First-principles data

PBEsol+D3(BJ) gives lead replacing indium (site 2 of 3) in ordered In0.75Ga0.25Te (No. 156) (1-in-12 replacement) (remark: doubtful: the moment doesn't fit the electron count, so bands are partly filled on this k-mesh) a net spin magnetic moment per cell of 0.577 Bohr magnetons and a maximum local spin moment of 0.053 Bohr magnetons.

RPBE predicts that oxygen replacing nitrogen (site 2 of 2) in beta-Sn3N4 (No. 176) (1-in-16 replacement) (remark: doubtful: it includes the strain energy of another functional's geometry) has a ΔE_sub of -2.4 eV.

r²SCAN predicts that a 2D sheet of CrOCl (No. 59) (thickness 1 layer) has a magnetic moment per atom of 1.0 Bohr magnetons per atom.

PBE predicts that a (001)-oriented surface of RhSi (No. 14) (slab thickness = 5.1 Å) has a WF of 4.6 eV.

SCAN predicts that the neutral arsenic self-interstitial in CuAu-ordered In0.5Al0.5As (32-atom supercell, elemental reference states) (remark: doubtful: it includes the strain energy of another functional's geometry) has a formation energy E_f of 2.9 eV.

PBE predicts that RbNiFeAs2 (I-4m2) has a ΔEf of -0.3 eV atom⁻¹.

PBEsol gives CrN (No. 139) a maximum local spin moment of 2.134 Bohr magnetons. Measurements on CrN (orthorhombic, Pnma) find an ordered moment of 2.4 μB (for Cr).

PBE predicts that In5Al2P6As (No. 44) has a ΔEf of -0.3 eV atom⁻¹.

MACE-MPA-0+D3(BJ) (machine-learned potential) gives phosphorus replacing sulfur (site 1 of 2) in ordered InSe0.5S0.5 (No. 160) (1-in-8 replacement) a ΔE_sub of 1.6 eV.

MACE-MPA-0 (machine-learned potential) predicts that PdZnAl (No. 216) has a ΔEf of -0.4 eV atom⁻¹.

LDA predicts that a (11-20)-oriented surface of ordered AlP0.5As0.5 (No. 160) (slab thickness = 9.9 Å) (remark: doubtful: it includes the strain energy of another functional's geometry) has a surface energy of 1.0 J m-2.

PBEsol predicts that a (11-20)-oriented surface of 2H-BaMnO3 (No. 194) (slab thickness = 5.8 Å) (remark: not the ground state) has an IP of 3.8 eV.

PBE+D3(BJ) predicts that a neutral carbon antisite on the silicon site in Si4GeC3 (No. 215) (32 atoms per supercell) (remark: doubtful) has a density of states within about 0.4 eV of the Fermi energy of 0.108 states/eV per atom.

PET-OMAD-S (machine-learned potential) gives ordered Mg0.2Cd0.8S0.2Se0.8 (No. 44) (remark: without LO-TO splitting) a highest phonon wavenumber at q = 0 (without LO–TO splitting) of 324 cm⁻¹.

rev-vdW-DF2 predicts that a 2D sheet of GeBi2S2Te2 (No. 160) (2L) has an average nearest-neighbor distance of 2.875 Å, a height difference Δz between the highest and lowest atoms of 24.04 Å and an average layer spacing d_avg of 13.39 Å.

HSE06 predicts that Sn3SiSSe7 (P1) has a computed energy band gap of 2.5 eV.